{"formula": "GdPtHgCd", "sg": "F-43m", "case": "+0.8% uniaxial strain along [111]", "xc": "SevenNet-l3i5 (machine-learned potential)", "strain energy [meV per atom]": 0.140, "σ (uniaxial, tension positive) [GPa]": 0.242}
{"formula": "CoNi3", "sg": "R-3m", "case": "-1.5% biaxial strain in the (0001) plane", "xc": "EAM (force field)", "strain energy [meV per atom]": 6.381, "average in-plane stress (σxx + σyy)/2 (tensile > 0) [GPa]": -6.866}